Simulation summary

Ge(100)-(2×1) with two H per dimer, one on each dimer atom, reaction Ge-H* + Si2H6 → Ge-SiH2(SiH3)* + H2, lateral cell area 1.28 nm², under 10 Pa of gas / transition-state theory on r2SCAN+rVV10 (remark: not checked against measurements; other bonds change too) / log10(A_des / s⁻¹) for the gaseous product at 250 °C 12.3 / 250 °C desorption rate constant of the gaseous product, as log10(k/s⁻¹) 12.9